RPBE on rescaled r2SCAN geometries predicts that interstitial Cl in RuTi (Pm-3m) (under 1 bar of Cl2, if no compound forms) (remark: not checked against measurements) has a log10 of the solubility in Cl atoms per host atom (100 °C) of -74.8, a log10 of the solubility in Cl atoms per host atom (400 °C) of -43.6 and a log10 of the solubility in Cl atoms per host atom (800 °C) of -29.1.
PBEsol on rescaled RPBE geometries gives Cl trapped at a vacancy in Fe (Im-3m) (ferromagnetic, vacancies in equilibrium, under 1 bar each of HCl and H2, if no compound forms) (remark: not checked against measurements) a log10 of the solubility in Cl atoms per host atom (100 °C) of -47.1, a log10 of the solubility in Cl atoms per host atom (400 °C) of -27.4 and a log10 of the solubility in Cl atoms per host atom (800 °C) of -18.2.